DFT results

According to LDA (VWN), Co4Ru3Al [Cm] has a total magnetic moment per atom of 0.53 μB per atom.

According to r2SCAN+D3(BJ), TaPt2Se3Te3 [Cm] has an E_form of -0.41 eV atom⁻¹.

At the PBEsol level, TlNa2Bi [Pmmn] shows a volumetric mass density of 6.935 g/cm^3, an average nearest-neighbor distance ⟨dNN⟩ of 3.265 angstrom, a cell parameter a of 5.318 angstrom, a cell length b of 7.543 angstrom, a unit cell dimension c of 5.484 angstrom and a Tl-site bond length averaged over the 16 nearest neighbours of 3.723 angstrom.

According to AFQMC, C4H6 [C2/m] has an energy of cohesion of 4.386 eV atom⁻¹.

According to r2SCAN, Hg2Be3S4Se [I-4m2] has a reciprocal of the direction-averaged inverse hole effective mass of 0.387 mₑ, a GH of 34.91 GPa, a Young's modulus E in the Hill approximation of 90.96 GPa, an elastic tensor component C11 of 129.2 GPa and an elastic tensor component C12 of 32.75 GPa.

According to r2SCAN, Co2NiGa3 [P4/mmm] has a cell volume per atom of 11.7 Å³ per atom.

According to HSE06+D3, GeNH6F [R3m] has an average electron effective mass of 0.59 mₑ.

According to LDA, B1 YAs (remark: without LO-TO splitting) has a highest-frequency Γ mode without LO–TO splitting of 195 1/cm.

At the vdW-DF3-opt1 level, TaHf2S2Se4 [Cm] shows an E_form of -1.27 eV atom⁻¹.

According to PBEsol, Zr2PdCu [P4/mmm] has a density of states within about 0.2 eV of the Fermi energy of 1.067 states/eV per atom and a mean magnitude of the group velocity on the Fermi surface of 3.425 10⁵ m/s.

At the LAK level, an ultrathin sheet of ScSbSe3 shows a calculated band gap of 1.59 eV.

At the r2SCAN level, Ta3B4 [Immm] (uniaxially strained by -0.75% along [001]) shows a density of states within about 0.2 eV of the Fermi energy of 0.251 states/eV per atom, a strain-induced change in total energy of 1.013 meV per atom and a σ_uniaxial (tensile > 0) of -4.043 GPa.

According to MACE-MPA-0 (machine-learned potential), MgZnSn2P4O16 [C2/m] (+3% biaxial strain in the (001) plane, other dimensions held) has a strain-induced change in total energy of 17.20 meV per atom and a ⟨σ∥⟩ (tension positive) of 7.061 GPa.

At the HSE03 level, chalcopyrite CuInS2 [I-42d] shows a calculated band gap of 1.09 eV. As measured, it has a band gap of 1.5 eV (chalcopyrite, 298 K).

According to GFN1-xTB (tight binding), ZrSi5N8 [F-43m] (remark: doubtful) has an average electron effective mass of 4.51 mₑ.

At the PBEsol level, SrSbVO5 [P-1] ((100) plane strained biaxially by -2%) shows a cell volume per atom of 14.9 Å³ per atom.